Simulation summary

A Sb_Se center (site 1 of 5) in Cd4Mg2SSe5 (space group Pm) (1 of 10 replaced) was studied in DD-r²SCANH, where its theoretical largest spacing between adjacent energy levels near the Fermi level equals 0.998 eV, its theoretical energy separation between the highest filled and lowest empty states equals 0.000 eV, its net spin magnetisation per cell equals 1 μ_B and its largest atomic spin magnetic moment equals 0.371 μ_B.
Within DFT (r2SCAN), WLiFrO4 (space group I-4) is found to have a theoretical largest spacing between adjacent energy levels near the Fermi level of 5.035 eV and a theoretical energy separation between the highest filled and lowest empty states of 5.035 eV.
A neutral Ga vacancy (site 1 of 2) in Ga4Al3Sb7 (space group R3) (28-atom cell) was studied in GAM, where its theoretical largest spacing between adjacent energy levels near the Fermi level equals 0.563 eV and its theoretical energy separation between the highest filled and lowest empty states equals 0.000 eV.
Within hybrid DFT (HSE06), Sn4Sr4O11 (space group Pm) is found to have a theoretical largest spacing between adjacent energy levels near the Fermi level of 1.245 eV and a theoretical energy separation between the highest filled and lowest empty states of 0.660 eV.
Within DFT (PBEsol), SrI2 (space group Pbca) is found to have a theoretical largest spacing between adjacent energy levels near the Fermi level of 3.880 eV and a theoretical energy separation between the highest filled and lowest empty states of 3.880 eV.
A V_Al⁰ center (site 2 of 3) in Al6GaYN8 (space group P-42m) (32-atom supercell) was studied in DD-RSH-CAM, where its theoretical largest spacing between adjacent energy levels near the Fermi level equals 0.954 eV, its theoretical energy separation between the highest filled and lowest empty states equals 0.000 eV, its net spin magnetisation per cell equals 3 μ_B and its largest atomic spin magnetic moment equals 0.566 μ_B.
Within DFT (LDA), a Pd_Be center in zinc blende BeS (space group F-43m) (1 of 27 replaced) (remark: doubtful: the moment doesn't fit the electron count, so bands are partly filled on this k-mesh) is found to have a theoretical largest spacing between adjacent energy levels near the Fermi level of 1.873 eV and a theoretical energy separation between the highest filled and lowest empty states of 0.000 eV. Experimentally, undoped BeS (F-43m) has a band gap of 5.5 eV.
A Sc_Ti center in Ti2Gd2O7 (space group Fd-3m) (1 of 8 replaced) was studied in M05-2X (remark: doubtful: the k-mesh, or the interpolation on it, may be too coarse), where its theoretical largest spacing between adjacent energy levels near the Fermi level equals 6.442 eV and its theoretical energy separation between the highest filled and lowest empty states equals 0.000 eV. In experiments on undoped Ti2Gd2O7 (cubic pyrochlore, Fd-3m), the band gap is 3.5 eV.
Within hybrid DFT (HSE06), a Zr_Sc center in TaScMg2O6 (space group R3) (1 of 4 replaced) is found to have a theoretical largest spacing between adjacent energy levels near the Fermi level of 5.487 eV, a theoretical energy separation between the highest filled and lowest empty states of 0.274 eV, a net spin magnetisation per cell of 1 μ_B and a largest atomic spin magnetic moment of 0.196 μ_B.
A Li_Zn center (site 1 of 2) in Zn2CdMg3Te6 (space group Cm) (with 25% lithium) was studied in hybrid DFT (HSE06), where its theoretical largest spacing between adjacent energy levels near the Fermi level equals 2.450 eV and its theoretical energy separation between the highest filled and lowest empty states equals 0.000 eV.
As substituting for Zn in ZnTe (space group F-43m) (1 in 27) was studied in DFT (PBEsol) (remark: doubtful: the moment doesn't fit the electron count, so bands are partly filled on this k-mesh), where its theoretical largest spacing between adjacent energy levels near the Fermi level equals 1.018 eV and its theoretical energy separation between the highest filled and lowest empty states equals 0.000 eV. As measured, undoped ZnTe (F-43m) has a band gap of 2.26 eV (298 K).
A Ga_Mg center in ZrMg2O4 (space group I4_1/amd) (1 of 8 replaced) was studied in DFT (PBEsol), where its theoretical largest spacing between adjacent energy levels near the Fermi level equals 3.813 eV and its theoretical energy separation between the highest filled and lowest empty states equals 0.000 eV.